DFT results

Hf2Ir2Co2InGa (P-4m2) by PET-OMat-S (machine-learned potential) => lowest ω_opt(Γ) (< 0 if imaginary) 81.03 1/cm
HfCo3 (Pm-3m) by SevenNet-l3i5 (machine-learned potential) => lowest ω_opt(Γ) (< 0 if imaginary) 80.12 1/cm